Sr6AlFeO2 [Fm-3m] by SevenNet-l3i5 (machine-learned potential) -> bulk modulus 33 GPa